First-principles data

Zn2TlLiTe4 (I-42m) by r2SCAN+rVV10 → density 5.79 g/cm³, energy above competing phases 38 meV/atom, cohesive energy 2.69 eV/atom
CuTaS2 (P63/mmc) by r2SCAN → density 8.34 g/cm³, energy above competing phases 162 meV/atom, cohesive energy 5.24 eV/atom
FeSbTe (P21/c), no spin by r2SCAN → density 8.29 g/cm³, cohesive energy 3.13 eV/atom [lab value: FeSbTe (arsenopyrite type, P21/c): density = 7.97 g/cm³ (298 K, X-ray density)]
Pb6TlPd (Cm) by r2SCAN → density 11.09 g/cm³, energy above competing phases 29 meV/atom, cohesive energy 2.95 eV/atom, states at Fermi level 0.53 per eV per atom
Sr2OI3 (C2/m) by r2SCAN+rVV10 → density 4.53 g/cm³, cohesive energy 3.84 eV/atom
MnTl2F6 (F-43m) by PBE+U → density 5.86 g/cm³
orthorhombic FeTe2 by r2SCAN → density 8.13 g/cm³, energy above competing phases 25 meV/atom, cohesive energy 3.13 eV/atom [lab value: density = 8.057 g/cm³ (frohbergite, calculated from X-ray cell), cohesive energy = 3.02 eV per atom (atomization enthalpy at 298 K, from formation enthalpy)]
SrI2·H2O (Pnma) by r2SCAN+rVV10 → density 4.45 g/cm³, energy above competing phases -21 meV/atom, cohesive energy 3.62 eV/atom
Os7Zr6Si5 (Imm2) by PBE → density 11.40 g/cm³, energy above competing phases 29 meV/atom, cohesive energy 7.35 eV/atom, states at Fermi level 0.64 per eV per atom
AgReO4 (I41/a) by PBE → density 6.58 g/cm³, energy above competing phases -94 meV/atom, cohesive energy 5.10 eV/atom [lab value: density = 7.05 g/cm³ (298 K)]
alpha-Be17Ti2 by r2SCAN → density 2.48 g/cm³, energy above competing phases -36 meV/atom, cohesive energy 4.10 eV/atom, states at Fermi level 0.19 per eV per atom [lab value: density = 2.46 g/cm³ (rhombohedral, X-ray density)]
LuRhB2O6 (R-3) by r2SCAN+rVV10 → density 6.53 g/cm³, energy above competing phases 32 meV/atom, cohesive energy 6.58 eV/atom